Task: estimate the r²SCAN+U result for F₆FeLiZn (P4₂nm, #102).
Answer: enthalpy of formation -2.76 eV/atom

Task: estimate the r2SCAN meta-GGA result for MgPd2Ag (I4/mmm).
Answer: enthalpy of formation -0.43 eV/atom

Q: What does HSEsol give for Cs₂F₆Pb (Amm2, #38)?
A: The enthalpy of formation is -2.42 eV/atom.

Q: What does r²SCAN+rVV10 give for CaGaLiN₂ (P2₁/c, #14)?
A: The enthalpy of formation is -0.92 eV/atom.

Task: estimate the DFT (PBE) result for Cs2CuAlBr6 (C2).
Answer: enthalpy of formation -1.30 eV/atom

Task: estimate the r²SCAN+U result for Ra2VSi2O7Br (P4bm).
Answer: enthalpy of formation -3.00 eV/atom

Q: What does DFT (PBE) give for CaCo₃Fe₂ (P6/mmm, #191)?
A: The enthalpy of formation is 0.05 eV/atom.

Task: estimate the DFT (PBEsol) result for KVMoO6 (Cm).
Answer: enthalpy of formation -2.18 eV/atom

Task: estimate the r²SCAN+rVV10 result for Cl₄In₆S (P4/mnc, #128).
Answer: enthalpy of formation -0.81 eV/atom

Task: estimate the r2SCAN meta-GGA result for CN₂OTh (C2/m, #12).
Answer: enthalpy of formation -1.71 eV/atom

Q: What does r2SCAN meta-GGA give for Hg₂O₈Pt₃ (C2/m, #12)?
A: The enthalpy of formation is -0.55 eV/atom.

Q: What does r2SCAN meta-GGA give for Bi₂F₅K₃O₂ (P4/nmm, #129)?
A: The enthalpy of formation is -2.43 eV/atom.